BEEF-vdW on rev-vdW-DF2 geometries predicts that an ordered monolayer of the carboxylic acid C13H26O2 (R-COOH → RCOO* + H*, R = dodecyl, H* on a surface anion) on bare α-Al2O3(1-102) (2.74 molecules per nm², 2 per cell) (remark: not checked against measurements) has a monolayer formation energy per molecule from the uncoated substrate and the vapor (negative values favorable) of -3.36 eV. rev-vdW-DF2 predicts that an ordered monolayer of the phosphonic acid C12H27O3P (R-PO(OH)2 → RPO3H* + H*, R = dodecyl, H* on a surface anion) on pristine MgO(100) (surface density 3.79 molecules per nm², 1 in each cell) (remark: not checked against measurements) has a monolayer formation energy per molecule from the uncoated substrate and the vapor (negative values favorable) of -3.13 eV and a grafting energy per unit area from the vapour onto the ungrafted surface (negative = favourable) of -11.8 eV/nm². r²SCAN+rVV10 on rev-vdW-DF2 geometries predicts that an ordered monolayer of the carboxylic acid C12H25NO2 (R-COOH → RCOO* + H*, R = 11-aminoundecyl, H* on a surface anion) on pristine GaN(10-10) (surface density 4.06 molecules per nm², 2 in each cell) (remark: not checked against measurements) has a monolayer formation energy per molecule from the uncoated substrate and the vapor (negative values favorable) of -4.26 eV. BEEF-vdW on rev-vdW-DF2 geometries gives an ordered monolayer of the phosphonic acid C10H6F17O3P (R-PO(OH)2 → RPO3H* + H*, R = 1H,1H,2H,2H-perfluorodecyl, H* on a surface anion) on bare (001) surface of the monoclinic polymorph of ZrO2 (surface density 1.86 molecules per nm², 1 in each cell) (remark: not checked against measurements; the surface may rebuild to a lower form; protons moved, so the layer isn't quite the equation's product; includes a rearrangement of the surface; the reference surface relaxed to a lower form) a monolayer formation energy per molecule from the uncoated substrate and the vapor (negative values favorable) of -3.91 eV. r²SCAN+rVV10 on rev-vdW-DF2 geometries gives an ordered monolayer of the phosphonic acid C6H2F5O3P (R-PO(OH)2 → RPO3H* + ½ H2, R = pentafluorophenyl) on clean Pt(111) single-crystal surface (surface density 4.28 molecules per nm², 2 in each cell) (remark: not checked against measurements) a monolayer formation energy per molecule from the uncoated substrate and the vapor (negative values favorable) of -1.45 eV and a surface work function prior to functionalisation of 5.84 eV. r²SCAN+rVV10 on rev-vdW-DF2 geometries predicts that an ordered monolayer of the phosphonic acid C6H7O3P (R-PO(OH)2 → RPO3* + H2, R = phenyl) on bare Ta(110) (5.21 molecules per nm², 2 per cell) (remark: not checked against measurements) has a monolayer formation energy per molecule from the uncoated substrate and the vapor (negative values favorable) of -4.34 eV and a surface work function prior to functionalisation of 5.02 eV. rev-vdW-DF2 gives an ordered monolayer of the amine C10H6F17N (R-NH2 → RNH2*, R = 1H,1H,2H,2H-perfluorodecyl) on pristine NiAl(110) (surface density 3.46 molecules per nm², 2 in each cell) (remark: not checked against measurements) a monolayer formation energy per molecule from the uncoated substrate and the vapor (negative values favorable) of -1.51 eV, a grafting energy per unit area from the vapour onto the ungrafted surface (negative = favourable) of -5.2 eV/nm² and a surface work function prior to functionalisation of 4.92 eV. r²SCAN+rVV10 on rev-vdW-DF2 geometries gives an ordered monolayer of the phosphonic acid C11H26NO3P (R-PO(OH)2 → RPO3H* + ½ H2, R = 11-aminoundecyl) on bare Cu(100) (3.94 molecules per nm², 1 per cell) (remark: not checked against measurements) a monolayer formation energy per molecule from the uncoated substrate and the vapor (negative values favorable) of -2.88 eV and a surface work function prior to functionalisation of 4.69 eV. r²SCAN+rVV10 on rev-vdW-DF2 geometries gives an ordered monolayer of the alkene C13H27N (Ge-H* + R-CH=CH2 → Ge-CH2CH2R*, R = 11-aminoundecyl) on H/Ge(100)-(2×1) (1 H on each dimer atom) (surface density 3.13 molecules per nm², 1 in each cell) (remark: not checked against measurements) a monolayer formation energy per molecule from the uncoated substrate and the vapor (negative values favorable) of -2.50 eV. rev-vdW-DF2 predicts that an ordered monolayer of the sulfonic acid C12H26O3S (R-SO3H → RSO3* + H*, R = dodecyl, H* on a surface anion) on bare tetragonal SrTiO3(001), SrO-ended (2.2 molecules per nm², 2 per cell) (remark: not checked against measurements) has a monolayer formation energy per molecule from the uncoated substrate and the vapor (negative values favorable) of -3.73 eV and a grafting energy per unit area from the vapour onto the ungrafted surface (negative = favourable) of -8.2 eV/nm². optB88-vdW on rev-vdW-DF2 geometries predicts that an ordered monolayer of the carboxylic acid C7HF5O2 (R-COOH → RCOO* + H*, R = pentafluorophenyl, H* on a surface anion) on pristine (10-10) surface of wurtzite ZnO (surface density 3.98 molecules per nm², 2 in each cell) (remark: not checked against measurements) has a monolayer formation energy per molecule from the uncoated substrate and the vapor (negative values favorable) of -2.84 eV. r²SCAN+rVV10 on rev-vdW-DF2 geometries gives an ordered monolayer of the phosphonic acid C11H25O4P (R-PO(OH)2 → RPO3H* + ½ H2, R = 11-hydroxyundecyl) on clean Al(111) single-crystal surface (surface density 4.15 molecules per nm², 2 in each cell) (remark: not checked against measurements; a thicker slab binds a little more weakly) a monolayer formation energy per molecule from the uncoated substrate and the vapor (negative values favorable) of -3.44 eV. r²SCAN+rVV10 on rev-vdW-DF2 geometries predicts that an ordered monolayer of the phosphonic acid C18H39O3P (R-PO(OH)2 → RPO3* + H2, R = octadecyl) on clean Rh(111) single-crystal surface (surface density 4.02 molecules per nm², 1 in each cell) (remark: not checked against measurements) has a monolayer formation energy per molecule from the uncoated substrate and the vapor (negative values favorable) of -2.55 eV and a surface work function prior to functionalisation of 5.24 eV. BEEF-vdW on rev-vdW-DF2 geometries predicts that an ordered monolayer of the amine C18H39N (R-NH2 → RNH2*, R = octadecyl) on bare RuAl(110) (5.32 molecules per nm², 2 per cell) (remark: not checked against measurements; r2SCAN+rVV10's magnetism here may be an artefact) has a monolayer formation energy per molecule from the uncoated substrate and the vapor (negative values favorable) of -1.60 eV and a surface work function prior to functionalisation of 4.91 eV. optB88-vdW on rev-vdW-DF2 geometries gives an ordered monolayer of the carboxylic acid C5H10O2 (R-COOH → RCOO* + H*, R = butyl, H* on a surface anion) on bare TiO2(110) in the rutile structure (surface density 2.61 molecules per nm², 1 in each cell) (remark: not checked against measurements; sensitive to the slab's thickness) a monolayer formation energy per molecule from the uncoated substrate and the vapor (negative values favorable) of -2.35 eV. r²SCAN+rVV10 on rev-vdW-DF2 geometries predicts that an ordered monolayer of the carboxylic acid C5H10O2 (R-COOH → RCOO* + ½ H2, R = butyl) on clean Ir(111) single-crystal surface (surface density 3.93 molecules per nm², 1 in each cell) (remark: not checked against measurements; a thicker slab probably binds a little more strongly) has a monolayer formation energy per molecule from the uncoated substrate and the vapor (negative values favorable) of -1.20 eV. optB88-vdW on rev-vdW-DF2 geometries predicts that an ordered monolayer of the thiol C11H24OS (R-SH → RS* + ½ H2, R = 11-hydroxyundecyl) on bare Au(111) (3.92 molecules per nm², 2 per cell) (remark: not checked against measurements; without the metal adatoms that real thiolates bind; without the herringbone reconstruction) has a monolayer formation energy per molecule from the uncoated substrate and the vapor (negative values favorable) of -1.81 eV. optB88-vdW on rev-vdW-DF2 geometries gives an ordered monolayer of the phosphonic acid C8H19O3P (R-PO(OH)2 → RPO3H* + ½ H2, R = octyl) on clean Pd(111) single-crystal surface (surface density 3.81 molecules per nm², 1 in each cell) (remark: not checked against measurements; r2SCAN+rVV10's magnetism here may be an artefact; without spin, though the layer may be magnetic) a monolayer formation energy per molecule from the uncoated substrate and the vapor (negative values favorable) of -2.02 eV. r²SCAN+rVV10 on rev-vdW-DF2 geometries gives an ordered monolayer of the phosphonic acid C18H39O3P (R-PO(OH)2 → RPO3H* + ½ H2, R = octadecyl) on bare Ni(111) (3.21 molecules per nm², 1 per cell) (remark: not checked against measurements) a monolayer formation energy per molecule from the uncoated substrate and the vapor (negative values favorable) of -3.32 eV and a surface work function prior to functionalisation of 5.01 eV. r²SCAN+rVV10 on rev-vdW-DF2 geometries predicts that an ordered monolayer of the carboxylic acid C5H10O2 (R-COOH → RCOO* + H*, R = butyl, H* on a surface anion) on pristine AlN(10-10) (surface density 2.59 molecules per nm², 2 in each cell) (remark: not checked against measurements) has a monolayer formation energy per molecule from the uncoated substrate and the vapor (negative values favorable) of -5.11 eV. BEEF-vdW on rev-vdW-DF2 geometries predicts that an ordered monolayer of the thiol C4H10S (R-SH → RS* + ½ H2, R = butyl) on pristine (001) surface of β-Mo2N (surface density 5.54 molecules per nm², 1 in each cell) (remark: not checked against measurements; r2SCAN+rVV10's magnetism here may be an artefact; the uncoated surface has a lower, rebuilt form) has a monolayer formation energy per molecule from the uncoated substrate and the vapor (negative values favorable) of -1.82 eV. r²SCAN+rVV10 on rev-vdW-DF2 geometries gives an ordered monolayer of the thiol C7H8S (R-SH → RS* + H*, R = benzyl, H* on a surface anion) on bare SnO2(110) in the rutile structure (surface density 4.66 molecules per nm², 2 in each cell) (remark: not checked against measurements; sensitive to the slab's thickness) a monolayer formation energy per molecule from the uncoated substrate and the vapor (negative values favorable) of -1.82 eV. optB88-vdW on rev-vdW-DF2 geometries predicts that an ordered monolayer of the thiol C7H8S (R-SH → RS* + ½ H2, R = benzyl) on pristine TiN(100) (surface density 3.2 molecules per nm², 2 in each cell) (remark: not checked against measurements) has a monolayer formation energy per molecule from the uncoated substrate and the vapor (negative values favorable) of -1.79 eV. optB88-vdW on rev-vdW-DF2 geometries gives an ordered monolayer of the sulfonic acid C6H6O3S (R-SO3H → RSO3* + ½ H2, R = phenyl) on clean Co(0001) single-crystal surface (surface density 3.17 molecules per nm², 1 in each cell) (remark: not checked against measurements) a monolayer formation energy per molecule from the uncoated substrate and the vapor (negative values favorable) of -1.84 eV. r²SCAN+rVV10 on rev-vdW-DF2 geometries gives an ordered monolayer of the thiol C12H23F3S (R-SH → RS* + ½ H2, R = 12,12,12-trifluorododecyl) on bare Ag(111) (3.97 molecules per nm², 2 per cell) (remark: not checked against measurements; without the metal adatoms that real thiolates bind) a monolayer formation energy per molecule from the uncoated substrate and the vapor (negative values favorable) of -1.89 eV. r²SCAN+rVV10 on rev-vdW-DF2 geometries predicts that an ordered monolayer of the sulfonic acid C8H18O3S (R-SO3H → RSO3* + H*, R = octyl, H* on a surface anion) on bare GeO2(110) in the rutile structure (surface density 4.2 molecules per nm², 3 in each cell) (remark: not checked against measurements; sensitive to the slab's thickness; not every molecule is bonded to the surface) has a monolayer formation energy per molecule from the uncoated substrate and the vapor (negative values favorable) of -2.71 eV. rev-vdW-DF2 predicts that an ordered monolayer of the silanetriol C6H8O3Si (O-H* + R-Si(OH)3 → O-Si(OH)2R* + H2O, R = phenyl) on 4H-polytype SiC(0001) with every topmost Si atom bearing one OH (surface density 4.07 molecules per nm², 2 in each cell) (remark: not checked against measurements; on the hexagonally stacked one of this polytype's two terraces; the silanes aren't cross-linked) has a monolayer formation energy per molecule from the uncoated substrate and the vapor (negative values favorable) of -0.34 eV and a grafting energy per unit area from the vapour onto the ungrafted surface (negative = favourable) of -1.4 eV/nm². r²SCAN+rVV10 on rev-vdW-DF2 geometries predicts that an ordered monolayer of the aminosilane C11H19NSi (O-H* + R-SiMe2(NMe2) → O-SiMe2R* + HNMe2, R = benzyl) on (0001) plane of low quartz (α-SiO2) with a silanol number of 9.7 OH/nm² (all geminal) (surface density 1.95 molecules per nm², 2 in each cell) (remark: not checked against measurements) has a monolayer formation energy per molecule from the uncoated substrate and the vapor (negative values favorable) of -0.93 eV. BEEF-vdW on rev-vdW-DF2 geometries predicts that an ordered monolayer of the sulfonic acid C8H18O3S (R-SO3H → RSO3* + H*, R = octyl, H* on a surface anion) on bare RuO2(110) (2.55 molecules per nm², 1 per cell) (remark: not checked against measurements; r2SCAN+rVV10's magnetism here may be an artefact; without spin, though the layer may be magnetic) has a monolayer formation energy per molecule from the uncoated substrate and the vapor (negative values favorable) of -3.01 eV. rev-vdW-DF2 predicts that an ordered monolayer of the phosphonic acid C8H19O3P (R-PO(OH)2 → RPO3H* + ½ H2, R = octyl) on clean Re(0001) single-crystal surface (surface density 4.36 molecules per nm², 2 in each cell) (remark: not checked against measurements) has a monolayer formation energy per molecule from the uncoated substrate and the vapor (negative values favorable) of -2.88 eV, a grafting energy per unit area from the vapour onto the ungrafted surface (negative = favourable) of -12.6 eV/nm² and a surface work function prior to functionalisation of 5.29 eV. rev-vdW-DF2 gives an ordered monolayer of the carboxylic acid C11H5F17O2 (R-COOH → RCOO* + ½ H2, R = 1H,1H,2H,2H-perfluorodecyl) on clean Ti(0001) single-crystal surface (surface density 2.69 molecules per nm², 1 in each cell) (remark: not checked against measurements; r2SCAN+rVV10's magnetism here may be an artefact; a carboxylate has bent over, and binds through its carbon too; without spin, though the layer may be magnetic) a monolayer formation energy per molecule from the uncoated substrate and the vapor (negative values favorable) of -5.65 eV and a grafting energy per unit area from the vapour onto the ungrafted surface (negative = favourable) of -15.2 eV/nm². optB88-vdW on rev-vdW-DF2 geometries gives an ordered monolayer of the alcohol C10H5F17O (R-OH → RO* + H*, R = 1H,1H,2H,2H-perfluorodecyl, H* on a surface anion) on pristine (010) surface of β-Ga2O3 (surface density 1.46 molecules per nm², 1 in each cell) (remark: not checked against measurements; the uncoated surface has a lower, rebuilt form; includes a rearrangement of the surface) a monolayer formation energy per molecule from the uncoated substrate and the vapor (negative values favorable) of -3.70 eV.